DFT results

GaAs (F-43m) with Ge on 6.25% of the Ga sites (1.4×10²¹ cm⁻³), periodic array of neutral dopants, at the undoped r2SCAN lattice, no spin-orbit coupling / TASK on r2SCAN geometries (remark: not checked against measurements) / impurity scattering potential for electrons (rms matrix element times cell volume) at q = 1.11 Å⁻¹ and 0.41 eV from the conduction band edge 110 eV Å³
InP (F-43m) at a substitutional Si doping level of 3.1×10²⁰ cm⁻³ (In-site dopant fraction x = 1.56%), periodic impurity array (q = 0), undoped r2SCAN+rVV10 latt. params., w/o SOC / LAK on r2SCAN geometries (remark: not checked against measurements) / impurity scattering potential for electrons (rms matrix element times cell volume) at q = 0.93 Å⁻¹ and 0.88 eV from the conduction band edge 220 eV Å³